A F-for-As substitution in Al4Sb3As in #215 (atomically ordered alloy) was studied in r2SCAN+rVV10, where its r_min(F–Al), charge state q = +2 equals 1.89 Å, its off-centre displacement of the F atom at charge +2 equals 1.10 Å, its r_min(F–Al), charge state q = 0 equals 1.88 Å, its off-centre displacement of the F atom at charge 0 equals 1.37 Å, its r_min(F–Al), charge state q = -2 equals 1.79 Å and its off-centre displacement of the F atom at charge -2 equals 1.34 Å.